With HSE06-D3//r2SCAN+rVV10, we obtain for H2 on a-Al2O3 with 7.2 F per nm² (adsorbed as the whole molecule, 0.90 per square nanometre) (remark: not checked against measurements; one small patch, and a learned potential made the glass; the surface is metastable, as it has a lower form) an adsorption energy E_ads (negative = exothermic) of -0.19 eV.